{"formula": "NaLuO₂", "sg": "No. 141", "case": "(001)-oriented surface, 10.1 Å film", "xc": "DFT-PBE", "surface energy per unit area [J/m2]": 0.82}